Crystal & Space group & Theory & Formation energy [eV/atom] \\
\hline
cubic MgNi2Ga intermetallic & Fm-3m & RPA@r2SCAN & -0.33 \\